DFT results

At the r²SCAN+rVV10 level, GdRbTe4(001) surface (P4/nbm, tetragonal) (outermost layer a half layer of Rb, subsurface 2 Te) (remark: The ionisation energy lies outside the usual range, so it may be wrong) shows a moment within spheres of topmost atoms (Gd) of 7.06 μB.